DFT results

formula & space group & system & theory & ionization energy [eV] \\
\hline
orthorhombic BaSrCdAs₂ & Cmc2₁ & (100)-oriented surface, 6.7 Å film & HSE06 hybrid DFT & 4.0 \\
InGaO2 & R-3m & (11-20) surface, 6.0 Å film & r2SCAN meta-GGA & 4.5 \\
hexagonal BeZn₂STe₂ & P6₃mc & (10-10)-oriented surface, 3.5 Å film & r2SCAN+rVV10+SOC & 5.4 \\
tetragonal K₃InBr₄ & I4/mmm & (100)-oriented surface, 16.3 Å film & r2SCAN meta-GGA & 4.7 \\